DFT results

Q: What does r2SCAN give for phosphorus incorporated on the oxygen sublattice (P_O) in alpha-Al2O3 (R-3c) (q = -1)?
A: The d(P–Al) for the 2 closest Al atoms is 2.08 angstrom, the P–Al stretching force constant for the 2 nearest Al neighbors is 20.1 eV/Å², the P–Al distance (3rd to 4th nearest Al atoms) is 2.16 angstrom and the spring constant for stretching between phosphorus and the 3rd to 4th closest aluminum atoms is 14.5 eV/Å².

Task: estimate the rev-vdW-DF2 result for the reaction Ir(MeCp)(chd)* → Ir(cyclo[CH2CHCHCHCHCH])(MeCp)* + H* on Ir(111) precovered with 1.2 (MeCp) per nm² (1.61 nm² cell, chd: 1,3-cyclohexadiene) (remark: this method missed its lab check on clean surfaces' barriers).
Answer: reaction barrier measured from the adsorbed reactant 0.51 eV

Q: What does r2SCAN give for V_In at an undissociated perfect screw dislocation in In1 P1 (F-43m) (Burgers vector 1/2⟨110⟩, line along ⟨110⟩, core structure: glide set, reconstructed with a double period, one defect per 16.7 Å of line) (remark: this method missed its lab check in Si; a neighbour fills the vacancy at the core or in the bulk)?
A: The dislocation binding energy for a Fermi level 0.25 eV above the valence band maximum, positive if attractive is 1.55 eV and the dislocation binding energy for a Fermi level 0.93 eV above the valence band maximum, positive if attractive is 1.60 eV.

Task: estimate the ωB97M-V//ωB97X-D3(BJ) result for gaseous In(C5Me5)Me⁻ (rearranged, anion of: methyl(pentamethylcyclopentadienyl)indium) (remark: a structure keeps a stray imaginary mode).
Answer: ground state multiplicity M 1

Q: What does HSE06 give for C on N's site next to a vacancy of O in Si2N2O (Cmc21) (charge +2, spin 1/2, about C1 symmetry, nucleus: Si with 1 O at 1.62 Å, 2 N at 1.72 Å and 1 C at 1.81 Å, 1.81 Å from the atom with the most spin) (remark: the isotropic part lacks core polarization)?
A: The ²⁹Si principal hyperfine coupling constant (smallest in magnitude) is 33.6 MHz, the intermediate-magnitude principal value of the ²⁹Si hyperfine tensor is 35.9 MHz and the ²⁹Si HF tensor principal value Aii (largest in magnitude) is 37.4 MHz.

Task: estimate the r2SCAN + transition-state theory result for H_i in a-In-Ga-Zn-O (In:Ga:Zn = 1:2:1) (model 2 (171 atoms/cell)) (remark: a learned potential made the glass; the activation energy is too high, to judge by measurements).
Answer: log10(D [cm²/s]) (q = +1, T = 100 °C) -20.0, log10(D [cm²/s]) (q = +1, T = 200 °C) -16.1, log10(D [cm²/s]) (q = +1, T = 300 °C) -13.6 and log10(D [cm²/s]) (q = +1, T = 400 °C) -11.8

Task: estimate the optB88-vdW//rev-vdW-DF2 result for SiI3OCH3 on the Si-terminated (10-12) surface of TaSi2 (remark: the same calculation in rev-vdW-DF2 missed its lab check on binding energies).
Answer: harmonic free energy of adsorption at 10 Pa and 200 °C 0.65 eV, harmonic free energy of adsorption at 10 Pa and 300 °C 0.94 eV and harmonic free energy of adsorption at 10 Pa and 400 °C 1.22 eV

Task: estimate the rev-vdW-DF2 result for the reaction CH2NH* → CH2N* + H* on Si-terminated ZrSi2(021) (axes c < a < b) (remark: not checked against measurements).
Answer: ΔEr (each adsorbed species calculated separately) -0.40 eV

Task: estimate the HSE06 on r2SCAN geometries result for a Zn atom (bonded to 4 O at 1.93 to 2.03 Å) in amorphous InGaZnO4 of low density (5.24 g/cm³) (defect-free, quenched sample 8) (remark: such values missed their lab check; a learned potential made the glass).
Answer: ⁶⁷Zn quadrupolar coupling constant C_Q 16.3 MHz

Task: estimate the r2SCAN-D4//ωB97X-D3(BJ) result for the gas-phase dissociative ionization e⁻ + MoO2Et → Mo(O)Et + O⁺ + 2 e⁻ (remark: not checked against measurements).
Answer: thermochemical threshold at 0 K 20.67 eV

Q: What does r2SCAN give for the Al adatom on the Al-terminated (001) surface of P21/m AuAl (ideally cut from the bulk at the most stable terminating plane, unit-cell β of 92°) (remark: not checked against measurements; its lowest form is Al on Au's site plus Au adatom; may include the magnetism of the slab's underside; this ideal face wouldn't be stable in equilibrium)?
A: The harmonic TST attempt frequency for the hop across [010] is 3.2 THz and the modulus of the imaginary normal-mode frequency at the saddle-point configuration, across [010] is 2.4 THz.

Task: estimate the LDA on r2SCAN geometries result for slip by 1/2[01-1] on the (011) plane in Si2 Ti1 (Fddd) (2.08 Å gap between the atomic planes sheared past each other, unit cell with b < a < c) (remark: not checked against measurements).
Answer: γus (normal relaxation only) 2250 mJ/m²

Task: estimate the HSE06 (relaxed in HSE06) result for an interstitial O2 molecule in amorphous In-Ga-Zn oxide (In:Ga:Zn = 3:2:1) (remark: a learned potential made the glass; not checked against measurements, and a related check on crystals missed).
Answer: standard deviation over sites beside voids of the effective correlation energy U 0.44 eV

Q: What does r2SCAN give for an O atom (bonded to 3 In and 1 Ga; 2.48 Å from the defect) at interstitial H (charge -1; as H on metal; nearest metals In at 1.8 Å, In at 2.0 Å, Ga at 2.8 Å, In at 3.1 Å and Zn at 3.2 Å) in amorphous 2:2:1 indium-gallium-zinc oxide (remark: not checked against measurements; a learned potential made the glass; usually not the lowest form at this charge; without the cell's charged background, about 0.2 eV higher per unit of positive charge; with the core hole its sign may differ)?
A: The initial-state ΔBE(O 1s) vs. the O mean in the defect-free film is 0.83 eV and the initial-state oxygen 1s core-electron binding energy minus that of the same atom without the defect is -0.09 eV.

Task: estimate the r2SCAN + harmonic transition-state theory result for an extra N atom in amorphous Ta36Si14N50 (mean over cells, no tunneling) (remark: not checked against measurements; the glass itself settled at a site, which makes this unsure; a saddle's energy may be too low, if the glass itself settled; mostly host atoms move at a saddle, so the prefactor is poor; a cell of the glass isn't fully settled; exchange with the host's own atoms wasn't searched, and may be easier; for H in metallic glasses such barriers are mostly above the measured ones; a learned potential made the glass; may be off by several orders of magnitude).
Answer: log₁₀(D/m² s⁻¹) at 25 °C -54.5, log₁₀(D/m² s⁻¹) at 100 °C -44.9 and log₁₀(D/m² s⁻¹) at 400 °C -27.8

Task: estimate the r2SCAN with HSE06 band edges result for As on N's site in alpha-Si3N4 (P31c) (on the 6c site with 3 Si neighbours at a mean 1.73 Å) (remark: the host's gap may be too narrow).
Answer: transition level ε(+1/+2) measured from the VBM 0.90 eV, transition level ε(+1/+2) measured down from the CBM 5.23 eV, transition level ε(0/+1) measured from the VBM 1.36 eV, transition level ε(0/+1) measured down from the CBM 4.77 eV, transition level ε(-2/0) measured from the VBM 5.01 eV and transition level ε(-2/0) measured down from the CBM 1.12 eV

Q: What does PBEsol on r2SCAN geometries give for the recoil ejection of SiH3 from the surface of Si(111), with one H on each top Si atom, then modified (added H: 6.9 per nm²) (COM kick to SiH3 along the outward normal, 1 Si-Si bond to slab, group's Si at depth 0.68 Å from topmost atom, A_cell = 1.15 nm², T = 0 K) (remark: the same calculation in r2SCAN missed its lab check on differences between elements' cohesive energies)?
A: The rigid separation energy of neutral SiH3 from the surface (no atoms relaxed) is 3.05 eV.

Q: What does LAK on r2SCAN geometries give for an O atom (bonded to 3 Ga; 2.85 Å from the defect) at an O vacancy holding one H (charge -1; as H on metal; the missing O was bonded to 3 Ga; nearest metals Ga at 1.8 Å, Ga at 1.9 Å, Ga at 2.4 Å, Ga at 3.3 Å and Ga at 3.6 Å) in Ga2O3 in the amorphous state (remark: such values missed their lab check; a learned potential made the glass; metals trap two of the electrons, and in HSE06 such forms are almost never as stable as charge +1)?
A: The ¹⁷O quadrupolar coupling constant C_Q is 4.81 MHz.

Q: What does r2SCAN-D4/SMD//B3LYP-D4 with 12 explicit outer waters give for Cl⁻ coordination to aqueous [AuCl3(H2O)] forming [AuCl4]⁻ with loss of H2O (remark: the same calculation in ωB97M-V/SMD missed its lab check; the method's mean absolute error on like measurements is 1.9 log units)?
A: The lg K for complex formation at 25 °C is 3.9.

Q: What does r2SCAN+rVV10 give for the reaction Cl* + H* → HCl(g) (recombinative desorption) at neighbouring atoms of two dimers in one row (Si-Cl and Si-H) on otherwise clean Si(001)-2×1 with one C atom at the other end of the first atom's dimer (A = 2.36 nm² per surface cell) (remark: this method missed its lab check on barriers; no saddle was found)?
A: The activation energy relative to the initial point of the path is 2.59 eV and the overall reaction barrier, maximum energy rise from any state to a subsequent state, including product desorption is 2.59 eV.

Q: What does transition-state theory on HSE06-D3(BJ)//r2SCAN+rVV10 with a CCSD(T) cluster correction give for the etch step (*O)2SiF2 + MeOH(g) → (*O)SiF2(OCH3) + *OH (MeOH breaking the Si-O back bond; once the site has reacted with 1 HF) on amorphous SiO2 with a surface OH concentration of 4.1 × 10¹⁴ cm⁻² (at the Si atom initially bonded to two F (1.57, 1.58 Å) and two O (1.59, 1.61 Å), 1.61 Å bond cleaved, 1.45 nm² surface cell) (remark: r2SCAN+rVV10 missed its lab check on barriers; a higher saddle may lie on the way; one patch of a glass that a learned potential made; one site of one small amorphous model; the surface is metastable, as it has a lower form)?
A: The common logarithm of the rate in s⁻¹ per empty site for crossing the barrier from the gas at 1 Torr and 250 °C is -6.9, the common logarithm of the rate in s⁻¹ per empty site for crossing the barrier from the gas at 1 Torr and 600 °C is -3.4, the log₁₀ of the surface reaction rate constant k (s⁻¹) from the adsorbed state at 25 °C is -15.5, the log₁₀ of the surface reaction rate constant k (s⁻¹) from the adsorbed state at 250 °C is -3.8 and the log₁₀ of the surface reaction rate constant k (s⁻¹) from the adsorbed state at 600 °C is 2.5.

Q: What does r2SCAN give for the 90 O atoms in amorphous In-Ga-Zn oxide (In:Ga:Zn = 2:1:3) (defect-free, quenched sample 2) (remark: such values missed their lab check; a learned potential made the glass)?
A: The site-averaged absolute value of C_Q for ¹⁷O (all O sites) is 3.18 MHz, the magnitude of the ¹⁷O quadrupole coupling constant C_Q averaged over the 27 atoms with 3 metal nearest neighbors is 4.27 MHz and the magnitude of the ¹⁷O quadrupole coupling constant C_Q averaged over the 63 atoms with 4 metal nearest neighbors is 2.71 MHz.

Q: What does r2SCAN+rVV10 give for a top Hf atom (originally bonded to 6 O) carrying 1 OCH3 (the surface has 1 H on its O atoms) on clean m-HfO2(-111) (surface area of 1.31 nm² per cell)?
A: The Hf Bader charge is 2.74 e, the total Bader charge of the ligands is -0.71 e, the outward displacement Δz of the hafnium atom is -0.01 angstrom, the shortest Hf–surface bond length is 2.03 angstrom and the number of surface bonds retained by the Hf atom is 6.

Task: estimate the optB88-vdW//rev-vdW-DF2 result for Al–Cl bond cleavage in Al(N(CH3)2)2Cl* to give Al(N(CH3)2)2* and Cl* on the Al-terminated (110) surface of Al3Ti (remark: the same calculation in rev-vdW-DF2 missed its lab check).
Answer: reaction barrier measured from the adsorbed reactant 0.43 eV and apparent activation energy relative to the gas-phase reactant -2.41 eV

Task: estimate the r2SCAN result for Cu migration along the hcp Ru (10-12)[1-210] symmetric tilt GB (remark: this method missed its lab check; may depend on the cell's width).
Answer: activation energy for migration of the Cu interstitial or interstitialcy along [10-1-1] 1.95 eV

Q: What does PBEsol give for Cu (Fm-3m) (under uniaxial strain perpendicular to (100), in-plane lattice parameters fixed)?
A: The true tensile stress at 1.2% strain is 2.42 GPa, the true tensile stress at 3% strain is 5.78 GPa, the true tensile stress at 6% strain is 10.7 GPa, the true tensile stress at 9% strain is 14.9 GPa, the true tensile stress at 12% strain is 18.4 GPa and the true tensile stress at 15% strain is 21.2 GPa.

Task: estimate the CCSD(T)//ωB97X-D3(BJ) result for the gas-phase ion-pair formation e⁻ + Te(iPr) → Te⁻ + iPr⁺ + e⁻ (remark: not checked against measurements; a structure keeps a stray imaginary mode).
Answer: thermochemical threshold at 0 K 7.60 eV

Q: What does r2SCAN+rVV10 give for Ge-doped polar orthorhombic (Pca2_1) ZrO2 with Ge on 6.25% of the cation sites and uncompensated vacancies on 1.56% of the O sites (zero stress, one Zr30Ge2O63 SQS supercell, coherent switching, oxygen moving across the cation planes, Pbcm pathway)?
A: The cell volume per cation at the saddle point is 33.09 Å^3 and the computed band-gap energy (at the transition state) is 3.10 eV.

Task: estimate the DD-PBE0 result for chlorine substituting for oxygen in amorphous indium gallium zinc oxide (In:Ga:Zn = 2:1:2) (O site, original bond lengths Zn–O 1.88 Å, Ga–O 2.07 Å, In–O 2.16 and 2.34 Å) (remark: a learned potential made the glass; not checked against measurements; one site in one model).
Answer: energy change on filling the oxygen vacancy from ½Cl2 (charge 0 before and +1 after, Fermi level at the conduction band edge, negative if favourable) -1.39 eV and energy change on filling the oxygen vacancy from ½Cl2 (charge +2 before and +1 after, Fermi level at the conduction band edge, negative if favourable) -1.40 eV

Q: What does r2SCAN-D4/SMD//B3LYP-D4 give for the aqueous cleavage of the Si-Si bond of Si(SiH3)F2-SiH3 (a cluster model of silicon) by HF (4 further explicit waters, etchant at 1 mol/L, associative path) (remark: this method missed its lab check; the change with temperature is unreliable)?
A: The decadic logarithm of the Eyring–Polanyi rate per bond in s⁻¹ at 80 °C with etchant at 1 mol dm⁻³ is 2.6.

Task: estimate the scalar-relativistic r2SCAN result for an isolated pair of neutral O and Se atoms (lowest electronic state found, relative to the separate atoms) (remark: not checked against measurements).
Answer: pair potential V(r) at r = 1 Å 34.10 eV, pair potential V(r) at r = 1.1 Å 16.27 eV, pair potential V(r) at r = 1.2 Å 5.995 eV, pair potential V(r) at r = 1.3 Å 0.243 eV, pair potential V(r) at r = 1.4 Å -2.816 eV and pair potential V(r) at r = 1.5 Å -4.279 eV

Q: What does BEEF-vdW on rev-vdW-DF2 geometries give for an ordered monolayer of the phosphonic acid C18H39O3P (R-PO(OH)2 → RPO3H* + H*, R = octadecyl, H* on a surface anion) on bare rutile SnO2(110) (4.66 molecules per square nanometre, with 2 in the computational cell) (remark: this kind of calculation missed its lab check; sensitive to the slab's thickness; such changes were mostly too negative; not every molecule is bonded to the surface; protons moved, so the layer isn't quite the equation's product)?
A: The work function shift ΔΦ on coating (vacuum-level step, excluding band bending) is -2.03 eV.